First-principles data

| Formula | Symmetry | Case | Method | Remark | Magnetic moment [μB per atom] | expt. |
|---|---|---|---|---|---|---|
| K2NiF4-type VSr$_2$O$_4$ | - | biaxially strained by +3% in the (001) plane | optB88-vdW | - | 0.1 | - |
| Al$_2$Mn$_2$YC | P4/mmm, no. 123 | - | DFT (r2SCAN) | - | 0.4 | - |
| tetranickel nitride (Ni$_4$N) | Pm$\bar{3}$m, no. 221 | biaxially strained by -0.8% in the (001) plane | DFT (r2SCAN) | - | 0.4 | - |
| CoNiGa2 | P4/mmm | - | DFT-LDA | - | 0.1 | - |
| Fe3SnAl2 | P4/mmm | - | HSE03 | - | 1.3 | - |
| AlTi$_4$Mg$_3$ | P4/mmm, no. 123 | using the Mg$_3$Sc$_4$Al cell parameters | DFT (PBEsol) | doubtful | 0.1 | - |
| B2 MnPd | Pm-3m | - | DFT-LDA | not the ground state | 2.1 | - |
| AlAuFeTa | F$\bar{4}$3m, no. 216 | - | LDA+SOC | not the ground state | 0.3 | - |
| V$_2$HfS$_3$Se$_3$ | P3m1, no. 156 | using the HfSn$_2$S$_3$Se$_3$ cell parameters | HSE06+D3(BJ) | - | 0.3 | - |
| MnBaGe | P4/nmm, no. 129 | at a pressure of 1 GPa | DFT (r2SCAN) | doubtful: it relaxed to a cell whose proportions differ from the given one's by over 8% | 1.3 | - |
| VNbF$_6$ | I4/mmm, no. 139 | - | optB86b-vdW+SOC | - | 0.0 | - |
| VTiS$_2$Te$_2$ | P$\bar{6}$m2, no. 187 | - | r2SCAN+rVV10 | - | 0.2 | - |
| MnAg2AuS4 | I-42m | +0.5% biaxial strain in the (001) plane | hybrid DFT (HSE06) | - | 0.3 | - |
| manganese aluminum boride MAB phase | - | -2% strain applied along the [100] axis | DFT (r2SCAN) | - | 0.2 | - |
| NaLaVO4 | P4/nmm | - | optB88-vdW | not the ground state | 0.1 | - |
| Pt$_8$CuCo | Cmmm, no. 65 | - | PBEsol+SOC | - | 0.3 | - |
| AlRuBa$_2$O$_6$ | Fm$\bar{3}$m, no. 225 | shear strain of +4.5% between the [110] and [001] directions | DFT-LDA | not the ground state | 0.2 | - |
| LaCoO3 | Imma | on the lattice of LaAlO3 | HISS | - | 0.0 | LaCoO3 (phase not stated): saturation moment per atom = 0.14 μB (epitaxial film under tensile strain) |
| PtFe$_2$ | Cmmm, no. 65 | - | PBEsol+SOC | - | 1.9 | - |
| Ir$_2$SrO$_6$ | P$\bar{3}$1m, no. 162 | shear strain of +1.8% between the [11$\bar{2}$0] and [1$\bar{1}$00] directions | DFT (PBEsol) | - | 0.0 | - |
| Mn$_7$Pd | Fm$\bar{3}$m, no. 225 | - | DFT-LDA | - | 0.0 | - |
| ZnCoBa$_2$O$_2$Se$_2$ | P3m1, no. 156 | using the Sr$_2$CoZnO$_2$Se$_2$ cell parameters | DFT (r2SCAN) | - | 0.4 | - |
| VRuPtAu | Pmmm | +1.5% biaxial strain in the (100) plane | DFT (r2SCAN) | doubtful | 0.1 | - |
| TiSiCSn | R3m, no. 160 | - | DFT (PBEsol) | - | 0.1 | - |